formula & system & method & result \\
\hline
H-terminated Si(110) (one H per surface Si atom) & etch step (*Si)(*SiH)Si(OH)2 + H2O(g) + NH3(g) → (*Si)Si(OH)3 + *SiH2 + NH3(g) (H2O breaking the Si-Si chain bond, with NH3 as the proton's relay; once the site has reacted with 1 H2O), simulation cell of 1.25 nm² & r²SCAN+rVV10 & ZPE contribution to E$_{coads}$ of both molecules before reaction 0.16 eV \\
(10$\bar{1}$0)-oriented β-Si$_{3}$N$_{4}$ covered by NH$_{2}$ and NH species at respective areal densities of 4.5 and 4.5 per nm² & etch step (*N)3SiF + HF(g) + HF(g) → (*N)2SiF2 + *NH + HF(g) (HF breaking the Si-N back bond, with a second HF as the proton's relay), simulation cell of 1.32 nm² & r²SCAN+rVV10 & ZPE contribution to E$_{coads}$ of both molecules before reaction 0.14 eV; ΔE$_{ZPE}$ (separated reactants → separated products) 0.12 eV \\